{"formula": "CNH on the Si-terminated C49-TiSi2(021) surface (a < c < b)", "xc": "rev-vdW-DF2", "closest C(ads)–Si(surf) contact [Å]": 1.89, "closest C(ads)–Ti(surf) contact [Å]": 2.15, "closest N(ads)–Si(surf) contact [Å]": 1.87, "closest N(ads)–Ti(surf) contact [Å]": 2.19, "d_C–N of the adsorbed species [Å]": 1.41, "d_N–H of the adsorbed species [Å]": 1.02}